Computed values

Experimentally, CTa2 (P-3m1) has a band gap of 0 eV (a metal, no gap).
Task: estimate the rev-vdW-DF2 result for anti-CdI2-type CTa2.
Answer: calculated electronic band gap 0.00 eV

Task: estimate the DFT (PBEsol) result for FeRhPd2 [P4/mmm].
Answer: net magnetization 1.09 μB per atom

Task: estimate the DFT (PBEsol) result for InGaAl2P4 [P222].
Answer: crystallographic density D_x 4.403 g/cm³, mean nearest-neighbour (NN) spacing 2.485 Å, lattice parameter a 2.887 Å, b 6.850 Å, c-axis lattice parameter 6.913 Å and mean P-site bond distance (CN = 6) 2.656 Å

Task: estimate the DFT (PBEsol) result for Cs4SnO4 [C2/m] (remark: doubtful).
Answer: hole effective mass m_h* harmonically averaged over directions 2.559 mₑ

Task: estimate the HSE06+D3 result for C3H7SbO2 [P-1].
Answer: calculated minimum direct band gap 4.955 eV

Task: estimate the DFT (r2SCAN) result for Ba3Fe2PbO9 [P-3m1].
Answer: E_form -2.11 eV/atom

Q: What does SevenNet-0 (machine-learned potential) give for TaVCN [R-3m] (remark: without LO-TO splitting)?
A: The highest Γ-point phonon frequency is 535 cm^-1.

Q: What does SOGGA give for Rb2I3BrF2 [Amm2] (Amm2 order with 0% unlike pairs) (remark: doubtful: it includes the strain energy of another functional's geometry)?
A: The E_form is -1.43 eV/atom.

Q: What does DFT (r2SCAN) give for La2Er2In2O [I4/mmm] (remark: doubtful: the average over energy may be far from the value at the Fermi level itself, and can even change the other way)?
A: The electronic density of states near the Fermi level (within about 0.2 eV) is 1.609 states/eV per atom.

Task: estimate the DFT (r2SCAN) result for ZrIrSb [P-62m].
Answer: V/N 19.6 A^3/atom

Task: estimate the hybrid DFT (HSE06) result for Y3Ni4Zn2 [C2/m].
Answer: electronic density of states near the Fermi level (within about 0.2 eV) 0.431 states/eV per atom

Q: What does DFT (PBEsol) give for Ru2Ag2Co [R3m]?
A: The electronic density of states near the Fermi level (within about 0.2 eV) is 0.953 states/eV per atom, the spin polarization ratio near the Fermi energy is -9.68 % and the max. atomic spin moment m_s is 1.496 μ_B.